Computed values

PET-OMAD-S (machine-learned potential) predicts that Mg$_{8}$Ag$_{6}$AlIn (I4/mmm) has a lowest zone-center optical phonon frequency (negative if imaginary) of 56.55 1/cm.

DFT-PBEsol gives Sc$_{2}$AsBi (P4/mmm) a lowest zone-center optical phonon frequency (negative if imaginary) of 67.73 1/cm.

PET-OMAD-S (machine-learned potential) predicts that Cd$_{2}$Zn$_{2}$SSe$_{3}$ (P3m1) has a lowest zone-center optical phonon frequency (negative if imaginary) of 28.78 1/cm.

MACE-MPA-0 (machine-learned potential) predicts that Co2PtAl3 (Cmmm) (remark: doubtful: it relaxed to a cell whose proportions differ from the given one's by over 8%) has a lowest zone-center optical phonon frequency (negative if imaginary) of 103.3 1/cm.

SevenNet-0 (machine-learned potential) predicts that Hg$_{2}$GePbP$_{4}$ (I$\bar{4}$) has a lowest zone-center optical phonon frequency (negative if imaginary) of 37.11 1/cm.

PET-MAD-S 1.6 (machine-learned potential) predicts that SrTa$_{2}$V$_{2}$O$_{11}$ (Cm) has a lowest zone-center optical phonon frequency (negative if imaginary) of -41.81 1/cm.

PET-MAD-S 1.6 (machine-learned potential) predicts that Pb$_{3}$Hg$_{2}$S$_{3}$Te$_{2}$ (I$\bar{4}$m2) has a lowest zone-center optical phonon frequency (negative if imaginary) of -50.59 1/cm.

DFT-PBEsol predicts that TiCoNi$_{2}$ (P4/mmm) has a lowest zone-center optical phonon frequency (negative if imaginary) of 206.8 1/cm.